{"compound": "W5 supported on trimethylsilylated α-cristobalite SiO2(101) with OSiMe3 and OH surface densities of 2.4 and 2.4 nm⁻², respectively", "system": "most stable cluster geometry obtained, surface reaction not included", "method": "r2SCAN+rVV10", "remark": "this method missed its lab check; may include a change of the surface itself; an atom lies within the surface; rests on an intact structure that is metastable against reacting with the surface; a lower structure may have been missed", "average adatom–adatom binding energy per atom of the cluster, isolated-adatom reference (positive = attractive) [eV]": 3.82, "binding energy of one atom to the rest of the adsorbed cluster, relative to an isolated adatom (positive if bound) [eV]": 5.61, "E_form per atom (vs. bulk metal) [eV]": 4.01, "average binding energy per atom of the supported cluster, free-atom reference (positive = bound) [eV]": 4.35, "fragmentation energy into adsorbed clusters of 3 and 2 atoms [eV]": 6.58}